Simulation summary

* MgCu2SiS4 in I-42m, +2.25% biaxial strain in the (001) plane: r²SCAN+D3(BJ) frequency of the lowest Γ-point optical mode (negative values denote imaginary frequencies) 87.89 1/cm, mean electronic dielectric constant ε$_∞$ 6.083, directionally averaged long-wavelength refractive index 2.466, signed birefringence (n$_ε$ − n$_ω$) 0.038
* Hf$_2$Ge in I4/mcm, sheared by +1.5% between the [001] and [110] axes: DFT (PBEsol) frequency of the lowest Γ-point optical mode (negative values denote imaginary frequencies) 94.49 1/cm